Simulation summary

With HSE06 (partly with r²SCAN force constants) + T-matrix and Boltzmann transport, we obtain for As on Ga's site in alpha-Ga2O3 in R-3c (charge +2, no free-carrier scattering, 1e20 defects/cm³, averaged over directions) (remark: the same calculation in r2SCAN missed its lab check on dopants that give free carriers) a phonon thermal conductivity at 300 K with the defect's mass mismatch but unchanged force constants of 14.7 W/m·K. With r²SCAN + T-matrix and Boltzmann transport, we obtain for the nickel interstitial (Ni_i) in wurtzite aluminum nitride in P63mc, #186 (isotropic average, defect density 1e20 cm-3, +2 charge state, 2 unpaired spins, electron-phonon scattering not included) (remark: this method missed its lab check on dopants that give free carriers; the defect's scattering is probably a little low; leaves out scattering by the defect's spin or reorientation) a 300 K lattice thermal conductivity with phonon MFPs boundary-limited to 20 nm of 26.8 W/m·K, a 300 K lattice thermal conductivity with phonon MFPs boundary-limited to 100 nm of 53.8 W/m·K and a 300 K lattice thermal conductivity with phonon MFPs boundary-limited to 1000 nm of 92.6 W/m·K. With r²SCAN + T-matrix and Boltzmann transport, we obtain for Mn on Ga's site in wurtzite GaN in P63mc (charge -1, 5 unpaired electrons, no free-carrier scattering, averaged over directions) (remark: this method missed its lab check on dopants that give free carriers; the defect's scattering is probably a little low; leaves out scattering by the defect's spin or reorientation) a 300 K lattice thermal conductivity at a defect density of 1E17 cm-3 of 240 W/m·K, a κ_L at 300 K with 1 × 10¹⁸ defects/cm³ of 239 W/m·K, a lattice thermal conductivity κ_l (300 K, 1e19 defects/cm³) of 229 W/m·K, a κ_L at 300 K with 1 × 10²⁰ defects/cm³ of 170 W/m·K and a phonon heat conductivity for 1 × 10²¹ defects per cubic centimeter at 300 K of 75.3 W/m·K. With HSE06 (partly with r²SCAN force constants) + T-matrix and Boltzmann transport, we obtain for nitrogen substituting for carbon (N_C) in 4H-silicon carbide in P63mc, #186 (4H polytype, C(h) site, q = +1, no phonon-carrier scattering, defect concentration 1×10²⁰ cm⁻³, directionally averaged) (remark: the same calculation in r2SCAN missed its lab check on dopants that give free carriers; the defect's scattering is probably a little low) a κ_L (300 K, defect IFC perturbation only) of 455 W/m·K.